Calculated properties

Co9 La1 Zr2 (R-3m, #166) by r²SCAN -> La 5d orbital occupancy per atom 2.7, La 5d-band center vs. EF (occupied states) -2.91 eV, La 4f orbital occupancy per atom 0.3, La 4f-band center vs. EF (occupied states) -1.93 eV, Zr 4d orbital occupancy per atom 3.2, Zr 4d-band center vs. EF (occupied states) -2.61 eV
Co2 Ge2 Ho1 (I4/mmm, #139) by r²SCAN -> ρ × λ (worst axis) 19.3 ×10⁻¹⁶ Ω m²
I3 Os1 Pr3 (P2_1/m, #11) by r²SCAN+rVV10 -> C11 43.3 GPa, C12 21.0 GPa, C13 11.4 GPa, C22 65.4 GPa, C23 11.3 GPa, C33 58.3 GPa
Ni1 Ru1 Si1 (Pnma, #62) by r²SCAN -> C11 356 GPa, C12 198 GPa, C13 208 GPa, C22 405 GPa, C23 188 GPa, C33 382 GPa
Fe1 Ge1 N1 U1 (P4/nmm, #129) by r²SCAN -> magnetic moment 0.99 Bohr magnetons per atom
Ag2 Cu1 F7 Fe1 (C2/c, #15) by r²SCAN+U shifted to the HSE06 gap -> long-wavelength refractive index 1.69, ε_inf 2.85, real part of the complex refractive index at 589 nm 1.74, double refraction at long wavelengths 0.087, Δn(589 nm) 0.127, νd 13
Au2 Ba1 Ga1 Mg1 (I-4m2, #119) by r²SCAN -> average Bader volume of Ba 26.6 Å^3, average Bader volume of Mg 7.2 Å^3, average Bader volume of Au 33.1 Å^3, average Bader volume of Ga 20.0 Å^3
Ti2Mn3Ge (P63/mmc) by r²SCAN -> Ti 3d orbital occupancy per atom 2.9, Ti 3d-band center vs. EF (occupied states) -1.57 eV, Mn 3d orbital occupancy per atom 5.8, Mn 3d-band center vs. EF (occupied states) -2.55 eV, Ge 4s orbital occupancy per atom 1.4, Ge 4s-band center vs. EF (occupied states) -9.64 eV
Sn3SbTe2 (I4mm) by r²SCAN+rVV10 -> ΔEf -0.17 eV/atom
C11H7Co2N3O7 (P-1) by r²SCAN+rVV10 -> ΔEf -0.51 eV/atom
La2 Mg1 Ni1 O6 (C2/m, #12) by r²SCAN+U -> ΔEf -2.83 eV/atom
Co1 Cr3 Li4 O8 (P2/m, #10) by r²SCAN+U -> effective mass of electrons 4.10 m0
C5 Zr6 (C2/m, #12) by r²SCAN -> Zr 4d orbital occupancy per atom 2.8, C 2p orbital occupancy per atom 3.3, C 2p-band center vs. EF (occupied states) -2.84 eV
Cl8 Cr1 Pb1 Sn2 (P-1, #2) by r²SCAN+U+rVV10 shifted to the HSE06 gap -> 589 nm refractive index along an indicatrix axis inclined at 28° to a 2.01, index of refraction at 589 nm along a principal axis tilted 39° from b 2.06, refractive index (589 nm, 35° from c) 2.10
Co1 Ge2 In3 Sc3 (P-62m, #189) by r²SCAN -> germanium electric field gradient (Vzz) -7.65 ×10²¹ V/m², EFG asymmetry parameter η at the Ge site 0.00, Ge quadrupolar coupling constant CQ (absolute value) 36.2 MHz, highest ν_NQR(Ge) 6.04 MHz
ordered Ta0.5Nb1.5S3 (P6_322, #182) by r²SCAN -> energy separation to the next valence band of the same spin 0.00 eV